Calculated properties

Within r2SCAN+U, Ba2CoO6Sb (space group C2/m) is found to have an average volume per atom of 13.8 Å³ per atom.